DFT results

Formula	Case	Theory	Remark	Reacting H-Cl distance at the transition state [Å]	Reacting Mo-O distance at the transition state [Å]	Reacting O-H distance at the transition state [Å]	Reacting Mo-Cl distance at the transition state [Å]
a-SiO2 with an OH site density of 4.1 sites/nm²	reaction [C4H10O2Si]H* + MoCl5 → [C4H10O2Si]MoCl4* + HCl at a full inhibitor layer of butyltrihydroxysilane (bound by Si(nBu)(OH)3 + H* → SiC4H11O2* + H2O; 2.8 per nm²), less one molecule per cell,, slab cell with a surface area of 1.45 nm²	r2SCAN+rVV10	an unconfirmed saddle; one patch of a glass that a learned potential made; the slab has a lower form	1.47	1.95	1.32	2.67